formula  case  method  remark  nuclear quadrupole coupling constant C_Q of ⁶⁷Zn [MHz]
amorphous InGaZnO4 of low density (5.53 g/cm³)  Zn atom (bonded to 4 O; 3.50 Å from the defect) at an O vacancy (charge +2; the missing O was bonded to 3 Ga and 1 Zn; nearest metals Ga at 2.1 Å, Zn at 2.3 Å, Ga at 2.4 Å, Ga at 2.4 Å and Ga at 3.1 Å)  HSE06 on r²SCAN geometries  such values missed their lab check; a learned potential made the glass  20.6